monoclinic Ba2TiS4 (P2_1/m), interstitial H, growth conditions giving the lowest defect formation energy by r2SCAN+rVV10 with HSE06 band edges => formation energy with Fermi level in mid gap 1.43 eV
orthorhombic Y2S3 (Pnma), P atom occupying a S lattice site, growth environment most conducive to this defect, lattice site 4c (0.12, 0.25, 0.94) by r2SCAN with HSE06 band edges (remark: further charges may be stable) => formation energy with Fermi level in mid gap 0.73 eV